DFT results

Compound, Symmetry, Case, Functional, Remark, Result
orthorhombic YSc3InN5, #63, -, r2SCAN+rVV10, doubtful: it includes the strain energy of another functional's geometry, ΔE relative to the I4mm configuration 3.646 meV atom⁻¹
tetragonal ordered AlP0.5As0.5, #115, -, DFT (PBEsol), -, Debye temperature from elastic constants 442.9 K
hexagonal CrAl5, #182, +0.75% biaxial strain parallel to (0001), SCAN, -, computed band gap 0.00 eV
orthorhombic ordered In0.5Ga0.25Al0.25Sb, #25, -3% strain applied along the [010] axis, PET-MAD-S 1.6 (machine-learned potential), -, V/N 31.6 Å^3/atom
rhombohedral PbTiN2, #166, at a pressure of 8 GPa, DFT (LDA), -, average DOS within approximately ±0.2 eV of the Fermi level 0.126 states/eV per atom
cubic ordered Al0.25Ga0.75N, #215, at the lattice parameters of Sc3AlN4, WC, -, effective mass of electrons 0.11 m₀
monoclinic Cd3SSe2, #8, -1% strain applied along the [001] axis, MACE-MPA-0 (machine-learned potential), -, V/N 28.8 Å^3/atom
monoclinic Mg2ZnO3, #12, -, DFT (PBE), -, D_calc 4.581 g cm⁻³; mean nearest-neighbour distance 2.123 Å; length of lattice vector a 5.245 Å; b lattice parameter 9.078 Å; c lattice constant 5.235 Å; cell angle beta (conventional cell) 109.6 degrees
hexagonal Zr4Al3C6, #194, -, DFT (LDA), -, average DOS within approximately ±0.4 eV of the Fermi level 0.096 states/eV per atom
K2NiF4-type dipotassium manganese tetrafluoride, -, -1% biaxial strain parallel to (001), DFT (PBEsol), -, net magnetization 0.00 Bohr magnetons per atom
GaAlN2, P3m1, -, RPBE, -, computed band gap 2.82 eV
trigonal Ga3NPSb, #156, -, LAK, -, V/N 20.8 Å^3/atom
trigonal elemental selenium (Se), #152, -1.2% biaxial strain parallel to (0001), revPBE+D3(BJ), -, energy difference ΔE with respect to the unstrained lattice 0.875 meV atom⁻¹; half-trace of the in-plane stress tensor (compression negative) -0.539 GPa
hexagonal TlGaSeTe, #187, -, PET-OMat-S+D3(BJ) (machine-learned potential), -, formation energy from the elements -0.24 eV atom⁻¹
orthorhombic Ba2Si3, #44, -, DFT (PBE), -, formation energy from the elements -0.26 eV atom⁻¹
orthorhombic NaLaSn2O6, #44, at a pressure of 12 GPa, PBEsol+SOC, doubtful: it includes the strain energy of another functional's geometry, enthalpy relative to the P4/mmm phase -52.83 meV atom⁻¹